HSE06 predicts that Tm2MgSe4 (Fd-3m) has an ion-clamped dielectric constant of 5.49, a real part of the refractive index of 2.34, a birefringence Δn of 0.000, a sub-gap reflectivity R of 0.161 and an αel of 26.8 Å³ per formula unit.
r2SCAN+rVV10 and r2SCAN gives vanadium(V) oxyfluoride (VOF₃) (P2₁/c) a main Raman peak position of 1124 cm⁻¹, a percent of the area under the Raman spectrum due to the strongest band of 21, a Raman efficiency dS/dΩ of the most intense line of 110 ×10⁻⁹ per cm per sr, a Raman scattering efficiency dS/dΩ summed over all modes of 530 ×10⁻⁹ per cm per sr and an orientationally averaged clamped-ion permittivity of 2.62.
HSE06 + SOC gives electrons in WTeO6 (R-3) a Seebeck coefficient (1e+18 cm⁻³ doping, 900 K) of -665 uV/K, a Seebeck coefficient (1e+19 cm⁻³ doping, 900 K) of -467 uV/K, a Seebeck coefficient (1e+20 cm⁻³ doping, 900 K) of -272 uV/K and a Seebeck coefficient (1e+21 cm⁻³ doping, 900 K) of -107 uV/K.
r2SCAN+rVV10 and r2SCAN gives NbCu₃Te₃Se (R3m) (remark: signs depend on the cell's orientation) a piezoelectric coefficient e15 of 0.08 C m⁻², a piezoelectric coefficient e22 of 0.06 C m⁻², a piezoelectric coefficient e31 of 0.02 C m⁻² and a piezoelectric coefficient e33 of -0.18 C m⁻².
r2SCAN + SOC predicts that p-type carriers in Y₂GeNbN₅ (Cmc2₁) (remark: The undoped crystal's own electrons and holes change the coefficient by 10 μV/K or more up to 10¹⁸ per cm³ at 600 K and up to 10¹⁹ at 900 K, and the second set's often at heavier doping and lower temperature too. Those values, of which some even have their sign reversed, hang on the gap, and on giving electrons and holes the same relaxation time. r2SCAN usually makes a gap too narrow. HSE06 gives these bands a gap of 1.09 eV) has a maximum power factor divided by relaxation time at 300 K of 5.9 ×10¹⁰ W/(m K² s), a maximum power factor divided by relaxation time at 600 K of 16 ×10¹⁰ W/(m K² s) and a maximum power factor divided by relaxation time at 900 K of 26 ×10¹⁰ W/(m K² s).
r2SCAN + SOC gives p-type carriers in potassium pentavanadate (K₃V₅O₁₄) (P31m) a maximum power factor divided by relaxation time at 300 K of 16 ×10¹⁰ W/(m K² s), a maximum power factor divided by relaxation time at 600 K of 20 ×10¹⁰ W/(m K² s) and a maximum power factor divided by relaxation time at 900 K of 21 ×10¹⁰ W/(m K² s).
r2SCAN + SOC predicts that CB electrons in Ag₂SrGeSe₄ (I222) (remark: The undoped crystal's own electrons and holes change the coefficient by 10 μV/K or more up to 10¹⁹ per cm³ at 600 K and up to 10¹⁹ at 900 K, and the second set's often at heavier doping and lower temperature too. Those values hang on the gap, and on giving electrons and holes the same relaxation time. r2SCAN usually makes a gap too narrow. HSE06 gives these bands a gap of 0.73 eV) has a Seebeck coefficient (1e+18 cm⁻³ doping, 300 K) of -415 uV/K, a Seebeck coefficient (1e+19 cm⁻³ doping, 300 K) of -228 uV/K, a Seebeck coefficient (1e+20 cm⁻³ doping, 300 K) of -79 uV/K and a Seebeck coefficient (1e+21 cm⁻³ doping, 300 K) of -48 uV/K.
r2SCAN gives scandium(III) selenide (Sc₂Se₃) (C2/m) (at T = 300 K) a median free path ℓ of the phonons that carry heat of 37 nm, a median speed of heat-carrying phonons of 2.4 km/s and a median relaxation time of heat-carrying phonons of 14 ps.
HSE06 gives LaAl3(BO3)4 (R32) an ion-clamped dielectric constant of 3.08, a real part of the refractive index of 1.75, a birefringence Δn of 0.076, a sub-gap reflectivity R of 0.075 and an αel of 18.2 Å³ per formula unit.
r2SCAN gives Ba2PO3N (Pnma) an rms displacement u_rms of Ba along [100] at T = 298 K of 0.083 angstrom, a u_rms(Ba) along b at 298 K of 0.094 angstrom, a u_rms of Ba along c at 298 K of 0.096 angstrom, an rms displacement u_rms of P along [100] at T = 298 K of 0.070 angstrom, a u_rms(P) along b at 298 K of 0.074 angstrom and a u_rms of P along c at 298 K of 0.073 angstrom.
r2SCAN + SOC predicts that electrons in rock-salt LaN (Fm-3m) (remark: The undoped crystal's own electrons and holes change the coefficient by 10 μV/K or more up to 10¹⁹ per cm³ at 300 K, up to 10²⁰ at 600 K and up to 10²⁰ at 900 K, and the second set's often at heavier doping and lower temperature too. Those values hang on the gap, and on giving electrons and holes the same relaxation time. r2SCAN usually makes a gap too narrow. HSE06 gives these bands a gap of 0.65 eV) has a maximum power factor divided by relaxation time at 300 K of 8.8 ×10¹⁰ W/(m K² s), a maximum power factor divided by relaxation time at 600 K of 24 ×10¹⁰ W/(m K² s) and a maximum power factor divided by relaxation time at 900 K of 43 ×10¹⁰ W/(m K² s).
r2SCAN+rVV10 and r2SCAN gives Ta₂Cu₃Tl₃S₈ (C2) (remark: signs depend on the cell's orientation) a piezoelectric coefficient e14 of 0.01 C m⁻², a piezoelectric coefficient e16 of -0.11 C m⁻², a piezoelectric coefficient e21 of -0.07 C m⁻², a piezoelectric coefficient e22 of 0.04 C m⁻², a piezoelectric coefficient e23 of 0.23 C m⁻² and a piezoelectric coefficient e25 of -0.03 C m⁻².